## MgHfN2 in R-3m, no. 166
GAM results
ΔE_f: -0.81 eV/atom

## Co4MnNi3B4 in Amm2, no. 38
SevenNet-0 (machine-learned potential) results
ΔE_f: -0.29 eV/atom

## Cd2Hg2SeTe3 in R3m, no. 160
LDA results
ΔE_f: -0.25 eV/atom

## NbPd in P4/nmm, no. 129
PET-OMat-S (machine-learned potential) results
ΔE_f: -0.29 eV/atom

## HfZr3Sn2N2 in P3m1, no. 156
r2SCAN+rVV10 results
remark: doubtful: it includes the strain energy of another functional's geometry
ΔE_f: -1.29 eV/atom

## TaRhIr2 in P4/mmm, no. 123
WC results
remark: doubtful: it includes the strain energy of another functional's geometry
ΔE_f: -0.66 eV/atom

## KTlH2F4 in I422, no. 97
r2SCAN results
ΔE_f: -2.12 eV/atom

## Hf2Cu2Si2AsP in P4mm, no. 99
r2SCAN results
ΔE_f: -0.65 eV/atom

## Mg2GeS4 in Fd-3m
r2SCAN results
ΔE_f: -1.08 eV/atom

## Ag2GaAl2 in P-3m1, no. 164
r2SCAN results
ΔE_f: 0.09 eV/atom

## KBa2O6At in R-3, no. 148
HSE06 results
ΔE_f: -1.64 eV/atom

## SrNiCl6 in R-3m, no. 166
vdW-DF2 results
ΔE_f: -1.39 eV/atom

## NaTaOCl4 in C2, no. 5
r2SCAN+D3(BJ) results
ΔE_f: -2.08 eV/atom

## Sr2Rh3Sn in R-3m
r2SCAN+D3(BJ)-ATM+SOC results
ΔE_f: -0.52 eV/atom

## HfZrC in Pmn21, no. 31
PBEsol results
ΔE_f: -0.65 eV/atom

## Sc2GaC in R3m, no. 160
RPA@r2SCAN results
ΔE_f: -0.59 eV/atom

## Cd5ZnTe3SSe2 in Cm, no. 8
HSE06 results
ΔE_f: -0.67 eV/atom

## NiCu2Ag2 in Cm, no. 8
RPA@r2SCAN results
ΔE_f: 0.13 eV/atom

## Sn5Si3 in Cm
LDA results
ΔE_f: 0.13 eV/atom

## Hf2H4Se3S in Cm
rVV10 results
ΔE_f: -0.81 eV/atom

## SrRhF6 in R-3, no. 148
r2SCAN results
ΔE_f: -2.68 eV/atom

## AgInSnS4 in I-4, no. 82
r2SCAN+SOC results
ΔE_f: -0.53 eV/atom

## PtTe5 in Cmmm
rVV10 results
ΔE_f: -0.10 eV/atom

## WMoVCrC2 in P4mm
r2SCAN results
ΔE_f: -0.07 eV/atom

## RbKAu2Se2 in P-3m1, no. 164
optPBE-vdW results
ΔE_f: -0.72 eV/atom

## Cs2TiI2Br4 in I4/mmm
PET-OMAD-S+D3(BJ) (machine-learned potential) results
ΔE_f: -1.70 eV/atom

## Pb2TiSnO6 in P4mm, no. 99
SCAN results
remark: doubtful: it includes the strain energy of another functional's geometry
ΔE_f: -2.05 eV/atom

## PtPdGeSi in Pmn21, no. 31
MACE-MPA-0 (machine-learned potential) results
ΔE_f: -0.56 eV/atom

## Hg5SSeTe3 in Cm
MS-PBEl results
remark: doubtful: it includes the strain energy of another functional's geometry
ΔE_f: -0.18 eV/atom

## orthorhombic Ba2SiO4
r2SCAN results
ΔE_f: -3.26 eV/atom
lab value: formation enthalpy -2287.8 kJ/mol, or -3.3874 eV/atom (298 K)

## Ti3VW2Rh3Ga3 in Imm2, no. 44
HSE06 results
remark: not the ground state
ΔE_f: -0.51 eV/atom

## CoAg3C6As6 in P-31m, no. 162
r2SCAN results
ΔE_f: 1.30 eV/atom